DFT results

- GaBAs2 (space group P-4m2), +2% biaxial strain in the (001) plane: MS2 volume 18.2 Å³ per atom
- fluorite-type niobium dihydride: GGA-PBEsol lattice constant a 4.515 Å, density 6.852 g/cm³, mean distance to the nearest neighbour 1.955 Å; vs experimental value: a = 4.56 Å (fluorite)